{"formula": "Nb5Se2", "sg": "I4/mmm", "xc": "PBEsol+DMFT", "long-time d-shell moment in the paramagnet (maximum over sites) [μ_B]": 0.098, "maximum short-time (τ = 0) d-shell moment [μ_B]": 1.731, "mass enhancement m*/m": 1.110}
{"formula": "Ir6InAl", "sg": "P4/mmm", "case": "Co substituting for Ir (next to 4 In and 8 Ir), 1 in 24", "xc": "PBEsol+DMFT", "long-time d-shell moment in the paramagnet (maximum over sites) [μ_B]": 0.889, "maximum short-time (τ = 0) d-shell moment [μ_B]": 1.641}
{"formula": "Hf-Rh-Ni compound HfRhNi2", "sg": "P4/mmm", "xc": "PBEsol+DMFT", "long-time d-shell moment in the paramagnet (maximum over sites) [μ_B]": 0.151, "maximum short-time (τ = 0) d-shell moment [μ_B]": 1.189}
{"formula": "VPt3", "sg": "Pm-3m", "case": "Mg substituting for Pt, 4.17% Mg", "xc": "PBEsol+DMFT", "long-time d-shell moment in the paramagnet (maximum over sites) [μ_B]": 1.410, "maximum short-time (τ = 0) d-shell moment [μ_B]": 2.240}
{"formula": "Ti-Cr-Ga compound Ti2CrGa2", "sg": "P4/mbm", "xc": "PBEsol+DMFT", "long-time d-shell moment in the paramagnet (maximum over sites) [μ_B]": 2.877, "maximum short-time (τ = 0) d-shell moment [μ_B]": 3.361}
{"formula": "Fe3Ge", "sg": "Pm-3m", "xc": "PBEsol+DMFT", "long-time d-shell moment in the paramagnet (maximum over sites) [μ_B]": 1.753, "maximum short-time (τ = 0) d-shell moment [μ_B]": 2.310}
{"formula": "gadolinium nickel oxide (GdNi2O4)", "sg": "I41/a", "xc": "PBEsol+DMFT", "long-time d-shell moment in the paramagnet (maximum over sites) [μ_B]": 0.566, "maximum short-time (τ = 0) d-shell moment [μ_B]": 1.252}
{"formula": "Ti3SiO", "sg": "Cmcm", "case": "Ge substituting for Si, 1 in 6", "xc": "PBEsol+DMFT", "long-time d-shell moment in the paramagnet (maximum over sites) [μ_B]": 0.121, "maximum short-time (τ = 0) d-shell moment [μ_B]": 1.616}
{"formula": "potassium manganese fluoride (KMnF3)", "sg": "P21/m", "case": "(001)-oriented surface, 8.8-Å-thick slab", "xc": "PBEsol+DMFT", "remark": "not the ground state", "long-time d-shell moment in the paramagnet (maximum over sites) [μ_B]": 4.913, "maximum short-time (τ = 0) d-shell moment [μ_B]": 4.922}
{"formula": "alpha-As2Te3", "case": "vanadium incorporated on the tellurium sublattice (site 3 of 3), substituted fraction x = 1/18", "xc": "PBEsol+DMFT", "long-time d-shell moment in the paramagnet (maximum over sites) [μ_B]": 3.240, "maximum short-time (τ = 0) d-shell moment [μ_B]": 3.471}
{"formula": "corundum-type V2O3", "sg": "R-3c", "xc": "PBEsol+DMFT", "long-time d-shell moment in the paramagnet (maximum over sites) [μ_B]": 1.639, "maximum short-time (τ = 0) d-shell moment [μ_B]": 2.065, "mass enhancement m*/m": 4.972}
{"formula": "Ba-Ni-Cu compound Ba6NiCu", "sg": "P-31c", "xc": "PBEsol+DMFT", "long-time d-shell moment in the paramagnet (maximum over sites) [μ_B]": 0.000, "maximum short-time (τ = 0) d-shell moment [μ_B]": 0.797}
{"formula": "nickel tin germanide (Ni5SnGe)", "sg": "P4/mmm", "xc": "PBEsol+DMFT", "long-time d-shell moment in the paramagnet (maximum over sites) [μ_B]": 0.035, "maximum short-time (τ = 0) d-shell moment [μ_B]": 0.976}
{"formula": "Co-Cu-Ag-Al compound Co6Cu2AgAl6", "sg": "Fmmm", "xc": "PBEsol+DMFT", "long-time d-shell moment in the paramagnet (maximum over sites) [μ_B]": 0.560, "maximum short-time (τ = 0) d-shell moment [μ_B]": 1.465, "mass enhancement m*/m": 2.081}
{"formula": "tantalum chromium tungsten nitride (Ta2CrWN2)", "sg": "P4mm", "xc": "PBEsol+DMFT", "long-time d-shell moment in the paramagnet (maximum over sites) [μ_B]": 0.074, "maximum short-time (τ = 0) d-shell moment [μ_B]": 1.773, "mass enhancement m*/m": 1.076}
{"formula": "Fe-Pt compound FePt5", "sg": "P-62m", "case": "(10-10)-oriented surface, 8.2-Å-thick slab", "xc": "PBEsol+DMFT", "long-time d-shell moment in the paramagnet (maximum over sites) [μ_B]": 2.949, "maximum short-time (τ = 0) d-shell moment [μ_B]": 3.083}